First-principles data

| Formula | Space group | Theory | Isochoric thermal pressure coefficient γV (ML potential, 300 K) [MPa/K] |
|---|---|---|---|
| LaZnPO | P4/nmm | PET-MAD | 2.29 |
| Al₂RuTc | Fm3̄m, no. 225 | PET-OMAD | 5.71 |